{"compound": "pyrite PtN2", "method": "r²SCAN", "r2SCAN Boltzmann-transport lattice thermal conductivity κ_l along the best-conducting direction at 300 K [W/mK]": 275.94}
{"compound": "Al2H3F3", "space_group": "R32, no. 155", "system": "temperature: 300", "method": "r²SCAN", "r2SCAN Boltzmann-transport lattice thermal conductivity κ_l along the best-conducting direction at 300 K [W/mK]": 23.62, "r2SCAN-BTE orientationally averaged lattice thermal conductivity at 300 K in the isotopically pure limit [W/mK]": 18.77, "four-phonon scattering fraction for heat-carrying modes at 300 K from the Boltzmann transport equation with r2SCAN [%]": 6.5, "Λ_50 at 300 K (phonon BTE, r2SCAN) [nm]": 32.5, "r2SCAN phonon thermal conductivity in the a direction at 300 K from Boltzmann transport theory [W/mK]": 16.32, "κ_L along b at 300 K (r2SCAN, phonon BTE) [W/mK]": 16.32}
{"compound": "Cd4In6Sb12Te", "space_group": "I-43m, no. 217", "system": "temperature: 300", "method": "r²SCAN", "r2SCAN Boltzmann-transport lattice thermal conductivity κ_l along the best-conducting direction at 300 K [W/mK]": 2.83, "r2SCAN-BTE orientationally averaged lattice thermal conductivity at 300 K in the isotopically pure limit [W/mK]": 2.85, "four-phonon scattering fraction for heat-carrying modes at 300 K from the Boltzmann transport equation with r2SCAN [%]": 11.6, "Λ_50 at 300 K (phonon BTE, r2SCAN) [nm]": 175.2, "r2SCAN phonon thermal conductivity in the a direction at 300 K from Boltzmann transport theory [W/mK]": 2.83, "κ_L along b at 300 K (r2SCAN, phonon BTE) [W/mK]": 2.83}
{"compound": "Li3TaTe4", "space_group": "P-43m, no. 215", "system": "temperature: 300", "method": "r²SCAN", "r2SCAN Boltzmann-transport lattice thermal conductivity κ_l along the best-conducting direction at 300 K [W/mK]": 1.04, "r2SCAN-BTE orientationally averaged lattice thermal conductivity at 300 K in the isotopically pure limit [W/mK]": 1.04, "proportion of the scattering of heat-conducting phonons due to four-phonon processes at 300 K with the r²SCAN meta-GGA [%]": 46, "Λ_50 at 300 K (phonon BTE, r2SCAN) [nm]": 46.5, "r2SCAN phonon thermal conductivity in the a direction at 300 K from Boltzmann transport theory [W/mK]": 1.04, "κ_L along b at 300 K (r2SCAN, phonon BTE) [W/mK]": 1.04}
{"compound": "AlBO3", "space_group": "Cmcm, no. 63", "system": "temperature: 300", "method": "r²SCAN", "r2SCAN Boltzmann-transport lattice thermal conductivity κ_l along the best-conducting direction at 300 K [W/mK]": 50.08, "r2SCAN-BTE orientationally averaged lattice thermal conductivity at 300 K in the isotopically pure limit [W/mK]": 35.96, "four-phonon scattering fraction for heat-carrying modes at 300 K from the Boltzmann transport equation with r2SCAN [%]": 5.1, "Λ_50 at 300 K (phonon BTE, r2SCAN) [nm]": 39.5, "r2SCAN phonon thermal conductivity in the a direction at 300 K from Boltzmann transport theory [W/mK]": 50.08, "κ_L along b at 300 K (r2SCAN, phonon BTE) [W/mK]": 30.05}
{"compound": "Sr4Dy4AgCu2AuTe6Se6", "space_group": "Pm", "method": "r2SCAN+rVV10", "r2SCAN Boltzmann-transport lattice thermal conductivity κ_l along the best-conducting direction at 300 K [W/mK]": 0.98}
{"compound": "CuAu-ordered GaAlN2", "space_group": "P-4m2", "system": "temperature: 300, grain: 20", "method": "r²SCAN", "r2SCAN Boltzmann-transport lattice thermal conductivity κ_l along the best-conducting direction at 300 K [W/mK]": 158.43, "r2SCAN-BTE orientationally averaged lattice thermal conductivity at 300 K in the isotopically pure limit [W/mK]": 154.72, "four-phonon scattering fraction for heat-carrying modes at 300 K from the Boltzmann transport equation with r2SCAN [%]": 2.1, "Λ_50 at 300 K (phonon BTE, r2SCAN) [nm]": 326.4, "r2SCAN phonon thermal conductivity in the a direction at 300 K from Boltzmann transport theory [W/mK]": 158.43, "κ_L along b at 300 K (r2SCAN, phonon BTE) [W/mK]": 158.43}
{"compound": "TaBO4", "space_group": "I4_1/amd, no. 141", "system": "temperature: 300", "method": "r²SCAN", "r2SCAN Boltzmann-transport lattice thermal conductivity κ_l along the best-conducting direction at 300 K [W/mK]": 52.04, "r2SCAN-BTE orientationally averaged lattice thermal conductivity at 300 K in the isotopically pure limit [W/mK]": 46.30, "four-phonon scattering fraction for heat-carrying modes at 300 K from the Boltzmann transport equation with r2SCAN [%]": 2.2, "Λ_50 at 300 K (phonon BTE, r2SCAN) [nm]": 191.1, "r2SCAN phonon thermal conductivity in the a direction at 300 K from Boltzmann transport theory [W/mK]": 43.19, "κ_L along b at 300 K (r2SCAN, phonon BTE) [W/mK]": 43.19}